Within PBEsol, Sr$_{2}$CdAu (Amm2) (at the lattice parameters of Sr$_{2}$MgAu) is found to have a λ$_{ep}$ of 0.302 and a conduction-electron mean free path at 300 K of 8.612 nm.
Within PBEsol+SOC, WRh$_{2}$ (Immm) (at the lattice parameters of WCo$_{2}$) is found to have a density of states within about 0.2 eV of the Fermi energy of 0.782 states/eV per atom.